DFT results

Calculations on the N–vacancy pair moving on the O sublattice in β-Ga2O3 (q = +1) with r2SCAN (remark: this method missed its lab check) yield a migration energy barrier in the [0 1 0] direction of 2.34 eV. Calculations on U2Mo3Si4(010) [No. 14] (terminated by UMo over Si) with r2SCAN yield a U magnetic moment (topmost sites, within atomic spheres) of 2.53 μ_B and a Mo magnetic moment (topmost sites, within atomic spheres) of 0.01 μ_B. With r2SCAN, we obtain for the (110) surface of Sc2WMn3 [C2/m] (ending in Sc over WMn2) a vacuum work function of 2.71 eV. Calculations on the complex formed by Nb on the Zr site and Hf on the Zr site in monoclinic ZrO2 [No. 14] with HSE06 (remark: shallow levels aren't counted) yield a max. stable charge state of 1 e and a lower limit of the stable charge-state range of -1 e.